First-principles data

With PBEsol ΔSCF on r2SCAN+rVV10 geometries, we obtain for a C atom (bonded to 3 H and C; one of 8 alike) of intact adsorbed Zr(OiPr)4 on α-cristobalite SiO2(101) with 4.9 single silanols per nm² (coverage 0.61 per nm²) (remark: its lab check passed, but had no case like this; at best metastable, as a reacted form is lower) a C 1s core-level binding energy (CLBE, from the surface's pre-adsorption vacuum level, aligned to one measured peak) of 290.01 eV.

With r2SCAN ΔSCF on r2SCAN+rVV10 geometries, we obtain for a C atom (in C4H10AlO; bonded to 3 H and Al) of the adsorbed product of the step O-H* + AlMe2(OiPr) → O-AlMe(OiPr)* + CH4 on hydroxylated monoclinic HfO2(-111) slab carrying 2.3 terminal OH groups, 2.3 bridging OH groups and 2.3 H2O molecules per square nanometer of surface (coverage 0.76 × 10¹⁴ cm⁻²) (remark: its lab check passed, but had no case like this; the product may have lower forms) a C 1s core-level binding energy (CLBE, from the surface's pre-adsorption vacuum level, aligned to one measured peak) of 288.63 eV.